Relaxed structures from a DFT study of interstitial O near the interface of amorphous Al2O3 on amorphous In3GaZn2O8

They can include metastable forms and reference structures, such as a clean host or a free molecule. Learned potentials proposed many of the starting structures, and made any amorphous part.

A periodic cell (Al52Ga10In30O159Zn20, charge +1, net moment 1 μB), relaxed in r2SCAN:
271
Lattice="11 0 0 0 11 0 0 0 26.1985" pbc="T T T"
O 7.567 9.467 0.221
O 0.343 10.073 0.204
In 8.255 3.51 0.4
In 2.591 3.65 0.639
O 5.568 7.146 0.649
Zn 3.625 0.24 0.733
Zn 6.926 0.214 0.784
Ga 5.734 5.238 1.035
O 5.988 3.169 1.117
In 9.428 9.206 1.057
O 9.206 5.112 1.234
In 3.502 7.434 1.155
O 1.352 7.78 1.178
In 10.94 6.231 1.256
O 3.841 5.194 1.396
Zn 0.044 2.212 1.569
O 9.189 2.238 1.725
O 3.379 1.904 1.808
O 3.31 9.605 1.752
Zn 1.369 9.732 2.006
O 5.876 0.043 2.417
O 1.337 3.418 2.408
O 9.459 7.543 2.353
O 0.884 0.665 2.602
O 8.867 10.523 2.596
In 5.351 2.047 2.723
O 6.497 5.571 2.753
Zn 8.404 5.825 2.837
O 4.021 7.191 3.25
Ga 2.307 1.707 3.388
Zn 4.066 5.043 3.383
O 0.578 6.408 3.539
Ga 10.341 0.013 3.578
Zn 8.915 2.683 3.557
In 4.239 9.542 3.622
O 0.234 9.35 3.675
O 7.175 1.965 3.909
O 4.617 3.375 4.111
Ga 10.219 7.66 4.067
In 7.249 10.712 4.145
In 0.707 4.359 4.164
O 9.582 4.415 4.231
O 3.485 0.45 4.259
Zn 2.345 7.068 4.334
O 6.087 8.958 4.3
In 6.137 6.882 4.47
O 10.068 1.455 4.626
O 2.63 5.208 4.789
O 8.426 7.008 4.829
O 1.724 2.598 4.953
O 2.861 8.738 5.206
Zn 1.083 9.426 5.478
In 6.197 2.817 5.565
O 6.602 4.965 5.597
O 8.807 10.198 5.571
O 10.732 7.981 5.869
O 6.263 0.504 5.958
Zn 4.22 0.558 6.041
In 8.648 4.955 6.018
In 2.997 3.882 6.329
O 5.036 6.938 6.276
In 9.216 1.083 6.521
Zn 1.084 1.596 6.514
O 4.458 2.421 6.637
O 7.988 2.948 6.718
O 0.959 4.994 6.736
In 8.719 8.365 6.659
O 0.82 10.706 6.872
In 3.858 8.332 7.132
O 10.53 2.474 7.278
Zn 5.71 5.457 7.292
O 9.192 6.293 7.516
Zn 0.114 6.99 7.538
O 4.242 10.367 7.625
O 2.124 2.585 7.838
O 1.828 7.962 7.887
O 7.111 8.734 7.888
O 0.689 5.117 8.042
In 6.436 10.783 7.964
O 4.055 4.705 8.118
Ga 0.91 9.615 8.325
O 8.405 0.562 8.407
In 4.001 2.509 8.747
O 10.243 8.827 8.661
In 7.738 2.793 8.84
O 5.954 1.696 8.925
O 6.753 4.839 8.863
In 0.37 3.029 9.107
O 4.381 8.061 9.239
Zn 8.569 5.568 9.251
O 9.367 3.833 9.76
Zn 2.27 7.559 9.832
In 6.551 8.142 9.831
O 1.819 9.696 9.917
In 3.996 10.107 9.907
O 3.376 1.071 10.14
O 10.912 1.16 10.056
In 4.774 5.224 10.06
O 6.152 10.189 10.142
In 9.16 0.15 10.321
O 1.832 3.69 10.441
O 8.479 7.18 10.367
Ga 10.134 8.028 10.361
O 0.523 6.896 10.617
Zn 1.547 0.485 10.705
O 4.651 3.278 10.741
Zn 5.902 1.639 10.941
O 7.902 1.717 10.935
O 3.183 6.344 11.055
O 5.992 6.525 11.127
O 9.819 9.517 11.49
Ga 3.027 2.762 11.613
In 1.425 5.302 11.839
In 9.114 3.06 11.923
O 3.756 9.548 12.027
Zn 7.808 6.477 12.15
In 4.484 7.486 12.314
O 2.079 1.325 12.354
O 10.812 4.01 12.425
O 7.877 4.622 12.619
O 5.289 1.237 12.715
O 6.243 8.563 12.718
O 2.92 4.118 12.862
Zn 5.514 10.348 12.85
O 9.983 1.38 13.227
Ga 9.92 8.993 13.299
O 8.707 7.599 13.486
Ga 0.791 1.453 13.609
In 2.455 9.499 13.649
O 0.624 8.406 13.703
O 0.902 5.687 14
O 3.385 7.551 14.015
Al 10.941 4.256 14.15
Ga 5.889 2.08 14.209
O 5.668 3.921 14.286
Al 7.5 4.268 14.306
O 7.712 2.453 14.411
Zn 3.834 4.522 14.397
In 7.137 8.518 14.607
O 1.291 10.97 14.584
O 0.899 2.901 14.727
O 6.363 10.477 14.686
O 9.411 9.949 14.821
Al 0.753 7.117 14.928
O 9.421 4.534 15.01
In 9.129 1.099 15.192
O 7.269 5.754 15.369
O 3.063 9.421 15.72
O 10.208 7.284 15.841
O 5.253 1.602 15.933
O 4.04 5.802 15.923
Al 3.629 7.666 15.862
Al 8.97 6.002 15.955
O 5.611 7.716 15.961
O 1.906 6.915 16.218
Al 6.143 0.09 16.301
O 2.997 3.556 16.277
Al 9.77 8.985 16.313
Al 1.814 10.555 16.274
Al 5.758 5.892 16.414
Al 1.214 2.67 16.485
O 8.084 8.489 16.634
O 10.372 2.089 16.677
Al 2.359 5.224 16.702
O 7.83 0.429 16.785
O 2.047 1.177 16.881
Al 4.538 2.908 16.949
O 0.285 9.747 16.944
O 0.634 4.338 17.039
O 5.733 4.218 17.234
Al 9.775 3.608 17.406
O 5.495 9.878 17.409
O 8.889 5.194 17.529
Al 6.538 8.309 17.502
O 8.035 2.92 17.83
O 3.841 7.784 17.871
O 6.619 6.445 17.984
Al 7.266 4.495 18.121
O 2.586 10.294 18.221
Al 7.919 1.262 18.338
O 4.203 2.072 18.446
Al 4.079 9.437 18.35
O 2.535 5.332 18.456
Al 2.543 1.175 18.707
Al 0.83 9.648 18.68
O 1.425 2.607 18.829
Al 2.702 6.992 18.96
Al 1.099 4.402 19.099
O 6.47 0.648 19.162
O 10.189 3.525 19.2
O 1.324 8.034 19.18
O 6.829 8.592 19.256
O 10.143 9.117 19.273
O 9.323 0.919 19.367
O 0.03 5.785 19.469
O 0.777 0.235 19.571
Al 10.881 1.886 19.554
Al 7.215 6.862 19.705
O 7.502 4.786 19.88
Al 10.661 7.473 19.93
Al 5.075 1.599 19.951
Al 9.43 5.071 19.994
O 8.92 6.847 20.082
O 4.529 9.407 20.145
Al 6.377 10.051 20.284
Al 9.473 10.386 20.256
O 3.356 0.93 20.393
O 3.422 6.819 20.558
O 5.914 2.893 20.948
O 1.82 4.349 20.924
O 5.929 6.446 20.883
O 7.968 10.247 21.074
O 0.424 1.933 21.294
Al 6.138 4.692 21.314
Al 4.814 7.813 21.303
O 5.577 0.425 21.387
Al 0.946 0.216 21.462
Al 3.792 10.536 21.466
O 0.159 7.458 21.644
O 2.085 9.857 21.555
O 9.843 4.645 21.672
Al 2.939 5.529 21.652
O 10.407 10.417 21.733
O 6.148 8.834 21.985
Al 1.364 3.121 22.108
O 4.362 4.605 22.203
Al 6.496 1.749 22.267
Al 1.71 8.176 22.398
Al 0.121 5.776 22.553
O 3.616 8.272 22.607
Al 7.561 9.574 22.647
O 8.166 2.279 22.71
O 7.189 4.86 22.829
O 1.891 6.324 22.831
O 2.77 2.413 22.99
Al 8.811 4.062 22.997
O 3.992 10.916 23.277
O 1.009 0.438 23.422
O 0.67 4.063 23.386
Al 10.442 9.986 23.414
Al 4.139 3.415 23.498
O 8.977 8.889 23.468
O 7.059 0.065 23.599
O 5.59 2.403 23.674
O 9.857 5.914 23.811
Al 2.658 0.856 23.861
O 0.749 8.828 23.878
O 4.996 6.411 24.112
Al 8.449 1.369 24.241
Al 6.552 5.754 24.239
Al 4.125 7.875 24.229
Al 5.412 10.761 24.329
Al 9.238 7.389 24.426
O 9.817 0.286 24.56
O 9.329 3.405 24.642
O 5.367 9.07 24.828
O 7.551 7.104 24.862
Al 0.057 3.826 24.996
Al 0.535 0.577 25.309
O 3.999 3.373 25.28
O 2.813 8.019 25.376
O 2.352 0.544 25.527
Al 5.673 2.554 25.576
O 6.603 4.605 25.581
Al 1.05 8.451 25.634
O 7.453 1.759 25.662
O 5.187 0.73 25.801
O 0.477 2.283 25.834
O 10.271 7.751 25.827
Al 6.53 8.191 25.841
O 0.929 4.873 26.138

A periodic cell (Al52Ga10In30O159Zn20, charge -1, net moment 1 μB), relaxed in r2SCAN:
271
Lattice="11 0 0 0 11 0 0 0 26.1985" pbc="T T T"
O 0.324 10.081 0.213
O 7.533 9.48 0.251
In 8.21 3.526 0.404
O 5.508 7.167 0.608
In 2.525 3.725 0.654
Zn 3.583 0.328 0.78
Zn 6.933 0.254 0.806
O 9.207 5.198 0.958
Ga 5.693 5.272 1.041
O 5.941 3.187 1.146
In 3.438 7.46 1.119
In 9.389 9.117 1.102
O 1.292 7.744 1.157
O 3.818 5.216 1.414
In 0.073 6.028 1.424
O 9.14 2.221 1.688
Zn 0.016 2.342 1.655
O 3.247 9.67 1.752
O 3.252 2.018 1.913
Zn 1.306 9.723 1.997
O 1.002 3.927 2.26
O 5.843 0.115 2.404
O 9.464 7.476 2.394
O 0.834 0.74 2.628
O 8.861 10.509 2.608
O 6.505 5.643 2.725
Zn 8.434 5.74 2.674
In 5.3 2.107 2.798
O 3.926 7.25 3.177
Zn 4.099 5.177 3.422
Ga 2.317 1.527 3.498
Zn 8.842 2.713 3.52
Ga 10.295 0.023 3.647
O 0.581 6.486 3.598
In 4.263 9.458 3.587
O 0.237 9.385 3.69
O 7.134 1.96 3.937
O 9.39 4.51 3.945
Ga 10.197 7.688 4.136
O 4.685 3.515 4.196
O 6.151 8.93 4.169
In 7.255 10.71 4.161
O 3.588 0.4 4.264
In 0.626 4.404 4.295
Zn 2.311 7.118 4.338
O 10.033 1.537 4.615
In 6.396 6.896 4.55
O 2.638 5.28 4.834
O 1.765 2.569 4.909
O 8.515 7.159 4.973
O 2.963 8.732 5.231
Zn 1.172 9.406 5.467
O 8.912 10.2 5.545
In 6.3 2.855 5.642
O 6.787 4.986 5.641
O 10.853 7.991 5.947
O 6.326 0.464 5.984
In 8.887 4.988 6.002
Zn 4.296 0.511 6.062
In 3.153 3.901 6.209
O 10.998 4.794 6.22
O 5.193 6.986 6.282
In 9.234 1.081 6.52
Zn 1.169 1.625 6.594
O 4.51 2.381 6.627
O 8.123 2.957 6.736
O 1.037 10.69 6.845
In 8.87 8.434 6.858
Zn 0.268 6.471 7.17
In 3.948 8.302 7.183
Zn 5.865 5.508 7.313
O 10.626 2.077 7.616
O 9.183 6.421 7.586
O 4.269 10.35 7.644
O 2.151 2.868 7.754
O 1.92 7.945 7.878
In 6.42 10.801 8.035
O 4.176 4.754 8.086
O 7.2 8.815 8.056
Ga 0.973 9.543 8.279
O 8.39 0.552 8.382
In 4.017 2.587 8.742
O 0.87 5.523 8.752
O 10.207 9.123 8.796
O 5.987 1.764 8.857
In 7.818 2.795 8.862
O 6.823 4.843 8.902
In 0.419 3.342 9.062
Zn 8.614 5.649 9.252
O 4.503 8.061 9.301
Zn 2.147 6.932 9.537
O 9.398 3.922 9.748
O 1.723 9.925 9.884
In 3.855 10.076 9.901
In 6.59 8.261 10.019
O 3.369 1.131 10.094
In 4.935 5.188 10.069
In 9.352 0.124 10.161
O 6.008 10.325 10.234
O 8.52 7.232 10.436
Ga 10.185 8.073 10.369
O 10.789 1.557 10.45
O 1.927 3.596 10.509
Zn 1.475 0.71 10.62
O 4.757 3.251 10.749
O 0.534 6.921 10.78
Zn 5.989 1.52 10.879
O 7.971 1.653 10.882
O 3.223 6.236 10.999
O 6.056 6.49 11.22
O 9.861 9.542 11.529
Ga 3.167 2.662 11.635
In 9.322 2.927 11.807
In 1.518 5.201 11.905
O 3.71 9.538 12.021
Zn 7.908 6.335 12.143
In 4.449 7.495 12.223
O 2.157 1.247 12.389
O 10.854 4.045 12.495
O 6.232 8.627 12.61
O 5.265 1.273 12.692
O 8.038 4.505 12.659
Zn 5.473 10.382 12.766
O 2.987 4.014 12.904
O 10.039 1.408 13.323
Ga 9.918 8.963 13.296
O 8.688 7.568 13.494
Ga 0.86 1.434 13.624
In 2.425 9.473 13.626
O 0.611 8.353 13.737
O 3.41 7.53 13.98
O 0.985 5.613 14.117
Ga 5.895 2.053 14.204
Al 10.972 4.208 14.224
O 5.71 3.901 14.277
Al 7.542 4.188 14.313
Zn 3.886 4.511 14.401
O 7.704 2.392 14.513
In 7.108 8.522 14.53
O 1.271 10.922 14.598
O 6.331 10.463 14.659
O 0.939 2.856 14.783
O 9.398 9.916 14.819
Al 0.763 7.082 14.963
In 9.171 1.069 15.222
O 9.485 4.452 15.184
O 7.298 5.684 15.382
O 3.072 9.395 15.706
Al 3.644 7.65 15.826
O 5.243 1.579 15.937
O 4.047 5.782 15.909
O 10.218 7.248 15.87
O 5.623 7.687 15.917
Al 8.961 5.994 16.009
O 1.933 6.926 16.246
Al 6.144 0.07 16.279
O 3.004 3.538 16.317
Al 9.76 8.955 16.3
Al 1.818 10.517 16.269
Al 5.768 5.86 16.391
Al 1.241 2.642 16.545
O 8.08 8.435 16.611
O 10.399 2.048 16.738
Al 2.366 5.212 16.687
O 7.829 0.384 16.792
O 2.075 1.133 16.881
O 0.276 9.721 16.944
Al 4.534 2.873 16.963
O 0.642 4.339 17.041
O 5.718 4.194 17.238
Al 9.77 3.619 17.327
O 5.492 9.857 17.385
Al 6.531 8.288 17.474
O 8.878 5.204 17.6
O 8.029 2.905 17.794
O 3.864 7.762 17.867
O 6.595 6.431 17.966
Al 7.247 4.465 18.122
O 2.581 10.258 18.228
Al 7.904 1.25 18.327
Al 4.083 9.416 18.339
O 2.531 5.326 18.448
O 4.196 2.042 18.461
Al 2.533 1.141 18.712
Al 0.818 9.639 18.677
O 1.423 2.596 18.777
Al 2.692 6.988 18.937
Al 1.077 4.4 19.061
O 6.457 0.64 19.164
O 10.188 3.524 19.154
O 1.308 8.023 19.17
O 6.805 8.582 19.237
O 10.13 9.124 19.284
O 9.303 0.913 19.366
O 0.019 5.79 19.447
O 0.77 0.237 19.547
Al 10.863 1.881 19.499
Al 7.181 6.849 19.688
O 7.463 4.764 19.875
Al 9.407 5.067 19.919
Al 10.634 7.469 19.913
Al 5.056 1.581 19.971
O 8.891 6.841 20.035
O 4.506 9.398 20.139
Al 6.352 10.035 20.279
Al 9.445 10.387 20.264
O 3.319 0.92 20.409
O 3.396 6.819 20.549
O 1.798 4.341 20.895
O 5.897 6.434 20.866
O 5.881 2.872 20.971
O 7.938 10.244 21.073
O 0.406 1.938 21.252
Al 6.104 4.676 21.312
Al 4.788 7.804 21.3
O 5.537 0.403 21.382
Al 0.921 0.227 21.454
O 2.042 9.855 21.543
Al 3.759 10.518 21.479
O 9.801 4.666 21.614
Al 2.901 5.528 21.633
O 0.107 7.468 21.63
O 10.379 10.441 21.739
O 6.128 8.819 21.973
Al 1.325 3.128 22.084
O 4.322 4.607 22.198
Al 6.47 1.713 22.306
Al 1.661 8.186 22.392
Al 0.064 5.785 22.517
O 3.582 8.299 22.59
O 8.133 2.313 22.686
Al 7.512 9.604 22.659
O 7.143 4.88 22.827
O 1.842 6.327 22.8
O 2.72 2.442 22.998
Al 8.785 4.122 22.966
O 0.587 4.066 23.338
O 3.942 10.939 23.29
O 0.979 0.453 23.428
Al 10.405 10.02 23.432
Al 4.098 3.432 23.51
O 8.932 8.921 23.473
O 6.981 0.104 23.566
O 5.541 2.415 23.683
O 9.761 5.909 23.757
Al 2.614 0.888 23.878
O 0.706 8.837 23.864
O 4.946 6.44 24.073
Al 6.496 5.773 24.236
Al 4.088 7.911 24.22
Al 8.512 1.534 24.261
Al 5.367 10.807 24.349
Al 9.188 7.397 24.424
O 9.793 0.34 24.568
O 9.301 3.368 24.596
O 7.492 7.128 24.847
O 5.332 9.104 24.821
Al 0.027 3.854 24.979
O 3.952 3.396 25.294
Al 0.497 0.613 25.363
O 2.762 8.051 25.352
O 2.317 0.625 25.554
O 7.412 1.796 25.643
Al 5.631 2.589 25.59
O 6.533 4.611 25.571
Al 0.969 8.426 25.632
O 5.138 0.77 25.823
O 10.212 7.793 25.794
Al 6.494 8.224 25.84
O 0.419 2.333 25.874
O 0.981 4.96 25.972

A periodic cell (Al52Ga10In30O159Zn20, charge +2), relaxed in HSE06:
271
Lattice="11 0 0 0 11 0 0 0 26.1985" pbc="T T T"
O 7.533 9.434 0.236
O 0.317 10.068 0.215
In 8.257 3.515 0.345
In 2.582 3.621 0.649
Zn 3.615 0.218 0.72
Zn 6.895 0.204 0.714
O 5.522 7.136 0.653
Ga 5.698 5.226 1.044
In 9.399 9.197 1.035
O 5.967 3.165 1.114
O 9.173 5.146 1.14
In 10.908 6.23 1.208
In 3.467 7.414 1.15
O 1.325 7.76 1.172
O 3.804 5.173 1.409
Zn 0.046 2.149 1.575
O 9.191 2.29 1.704
O 3.349 1.871 1.822
O 3.267 9.587 1.777
Zn 1.317 9.741 2.004
O 9.429 7.541 2.34
O 5.873 0.072 2.37
O 1.342 3.364 2.458
O 8.867 10.544 2.556
O 0.842 0.645 2.698
In 5.323 2.05 2.701
O 6.478 5.604 2.748
Zn 8.381 5.805 2.759
O 3.943 7.127 3.272
Ga 2.29 1.7 3.419
Zn 3.931 5.031 3.408
Zn 8.852 2.702 3.509
O 0.528 6.37 3.537
In 4.132 9.519 3.647
O 0.199 9.324 3.685
Ga 10.273 10.974 3.661
O 7.127 1.968 3.938
Ga 10.19 7.65 4.038
In 7.202 10.643 4.004
O 4.582 3.388 4.076
O 9.481 4.461 4.145
In 0.625 4.31 4.154
O 3.537 0.46 4.28
Zn 2.268 7.031 4.338
O 5.993 8.966 4.267
In 6.072 6.891 4.442
O 9.999 1.476 4.676
O 2.475 5.18 4.923
O 8.389 7.054 4.851
O 1.694 2.557 5.009
O 2.809 8.705 5.218
O 8.833 10.121 5.37
In 6.147 2.946 5.517
Zn 1.036 9.398 5.486
O 6.557 5.032 5.592
O 10.732 7.925 5.864
O 6.497 0.547 6.021
Zn 4.332 0.586 6.033
In 8.602 5.074 5.958
In 8.746 1.079 6.265
O 5.008 6.973 6.275
In 2.888 3.872 6.439
Zn 1.091 1.501 6.536
O 4.46 2.451 6.628
O 10.785 4.048 6.563
In 8.736 8.365 6.617
O 7.973 3.055 6.68
O 0.829 10.668 6.884
In 3.814 8.35 7.122
O 10.586 2.796 7.178
O 0.731 4.778 7.349
Zn 5.676 5.502 7.311
Zn 0.241 6.712 7.337
O 9.254 6.344 7.514
O 4.326 10.357 7.552
O 2.099 2.506 7.899
O 1.705 7.912 7.897
O 7.187 8.768 7.88
In 6.457 10.784 8.025
O 4.037 4.683 8.137
O 8.465 0.693 8.273
Ga 0.848 9.598 8.354
In 4.046 2.477 8.75
In 7.775 2.837 8.82
O 6.771 4.873 8.839
O 6.01 1.721 8.94
O 10.119 9.202 8.885
In 0.429 3.16 9.213
Zn 8.597 5.602 9.237
O 4.371 8.061 9.177
O 9.425 3.862 9.69
O 0.031 1.193 9.842
In 6.559 8.108 9.779
Zn 2.222 7.599 9.851
O 1.861 9.692 9.885
In 4.026 10.059 9.926
In 9.325 0.108 10.117
O 3.467 1.011 10.083
In 4.716 5.24 10.075
O 6.164 10.14 10.109
O 1.89 3.873 10.43
O 8.472 7.204 10.372
Ga 10.098 8.103 10.418
Zn 1.637 0.54 10.622
O 0.466 6.929 10.589
O 4.636 3.287 10.734
O 8.034 1.672 10.841
Zn 5.981 1.632 10.941
O 3.164 6.412 11.059
O 5.961 6.541 11.085
Ga 3.023 2.913 11.646
O 9.83 9.583 11.552
In 1.392 5.41 11.88
In 9.097 3.002 11.998
O 3.769 9.546 12.051
Zn 7.807 6.502 12.167
O 2.052 1.466 12.26
In 4.493 7.486 12.334
O 10.816 3.993 12.384
O 7.88 4.621 12.599
O 5.392 1.223 12.701
O 6.241 8.52 12.76
O 2.938 4.257 12.874
Zn 5.537 10.327 12.884
O 10.033 1.413 13.274
Ga 9.921 9.039 13.337
O 8.711 7.639 13.501
Ga 0.844 1.486 13.608
O 0.625 8.434 13.745
In 2.475 9.455 13.681
O 0.814 5.737 13.953
O 3.403 7.532 14.031
Al 10.929 4.259 14.116
Ga 5.925 2.074 14.214
O 5.686 3.909 14.28
Al 7.511 4.28 14.296
O 7.748 2.458 14.364
Zn 3.86 4.521 14.445
O 1.401 0.013 14.553
In 7.137 8.504 14.64
O 0.935 2.947 14.715
O 6.37 10.46 14.708
Al 0.73 7.126 14.949
O 9.441 9.987 14.86
O 9.413 4.548 14.968
In 9.142 1.117 15.212
O 7.273 5.76 15.366
O 3.058 9.399 15.737
O 5.276 1.603 15.927
Al 8.977 5.991 15.948
O 10.194 7.293 15.864
Al 3.631 7.65 15.887
O 4.057 5.804 15.965
O 5.619 7.713 15.986
O 1.906 6.878 16.203
Al 6.155 0.087 16.316
O 3.023 3.561 16.276
Al 9.771 8.999 16.337
Al 1.834 10.566 16.277
Al 5.776 5.896 16.437
Al 1.218 2.685 16.475
O 8.079 8.524 16.645
O 10.382 2.117 16.654
Al 2.374 5.215 16.735
O 7.832 0.458 16.788
O 2.042 1.192 16.884
O 0.302 9.756 16.939
Al 4.563 2.907 16.952
O 0.655 4.334 17.058
O 5.76 4.213 17.235
Al 9.79 3.603 17.44
O 5.498 9.88 17.42
O 8.903 5.181 17.514
Al 6.543 8.312 17.519
O 8.056 2.922 17.857
O 3.829 7.786 17.881
O 6.641 6.442 17.991
Al 7.286 4.497 18.13
O 2.59 10.309 18.214
Al 7.924 1.266 18.353
O 4.214 2.072 18.44
Al 4.076 9.44 18.352
O 2.538 5.333 18.483
Al 2.552 1.185 18.706
Al 0.836 9.654 18.677
O 1.431 2.604 18.854
Al 2.7 6.994 18.978
Al 1.101 4.399 19.12
O 6.475 0.649 19.168
O 10.205 3.526 19.221
O 1.327 8.041 19.185
O 6.818 8.583 19.269
O 10.146 9.116 19.258
O 9.334 0.917 19.367
O 0.032 5.786 19.478
O 0.775 0.228 19.584
Al 10.893 1.882 19.572
Al 7.22 6.856 19.716
Al 5.079 1.598 19.947
O 7.511 4.795 19.888
Al 10.665 7.476 19.932
Al 9.438 5.078 20.012
O 8.926 6.849 20.085
O 4.524 9.412 20.146
Al 9.48 10.381 20.248
Al 6.373 10.05 20.289
O 3.37 0.93 20.381
O 3.423 6.818 20.571
O 5.905 2.906 20.942
O 1.813 4.354 20.944
O 5.931 6.447 20.895
O 7.972 10.237 21.064
O 0.425 1.925 21.308
Al 6.134 4.698 21.324
Al 4.811 7.817 21.306
O 5.585 0.436 21.39
Al 0.937 0.209 21.47
Al 3.79 10.543 21.457
O 0.164 7.458 21.645
O 2.087 9.865 21.567
O 9.848 4.641 21.684
Al 2.935 5.533 21.668
O 10.402 10.404 21.731
O 6.136 8.848 21.982
Al 1.357 3.12 22.117
O 4.353 4.605 22.224
Al 6.482 1.775 22.257
Al 1.708 8.176 22.398
Al 0.122 5.776 22.558
O 3.608 8.267 22.61
Al 7.558 9.57 22.634
O 8.151 2.278 22.718
O 7.184 4.855 22.838
O 1.885 6.328 22.842
O 2.757 2.403 22.997
Al 8.812 4.066 23.005
O 3.986 10.918 23.264
O 0.993 0.434 23.425
O 0.675 4.063 23.401
Al 10.426 9.966 23.406
Al 4.123 3.404 23.503
O 8.962 8.875 23.461
O 7.06 0.045 23.607
O 5.576 2.401 23.674
O 9.851 5.917 23.807
Al 2.646 0.84 23.856
O 0.74 8.829 23.882
O 4.99 6.424 24.128
Al 8.418 1.329 24.22
Al 6.534 5.744 24.242
Al 4.105 7.875 24.232
Al 5.402 10.755 24.306
Al 9.217 7.38 24.42
O 9.8 0.266 24.551
O 9.338 3.41 24.639
O 5.343 9.072 24.832
O 7.535 7.091 24.869
Al 0.062 3.795 25.002
Al 0.522 0.555 25.287
O 3.98 3.355 25.286
O 2.797 8.016 25.386
O 2.338 0.503 25.517
O 7.443 1.761 25.644
Al 5.661 2.558 25.567
O 6.57 4.596 25.584
Al 1.035 8.454 25.631
O 5.175 0.724 25.783
O 0.47 2.249 25.842
O 10.254 7.757 25.817
Al 6.494 8.167 25.833
O 0.919 4.82 26.174
